Task: estimate the HSE result for a vacant O site with 2 additional H near the a-SiO2/a-InGaZnO4 interface (model #2) (6.6 Å into the amorphous InGaZnO4 from interface 1) (remark: one site in one model; a nearby site is lower; a lower state of another sort isn't counted; a lower structure may be missing; the passivant doesn't stay bonded at the defect; binding against interstitial H probably comes from the glass's unlike sites, not an attraction; includes a wider rearrangement of the stack; an unsure charge correction; not checked against measurements).
Answer: H binding energy, positive when bound, referenced to 2 separate H_i 5.0 Å into a-InGaZnO4, EF at mid-gap of a-InGaZnO4 3.59 eV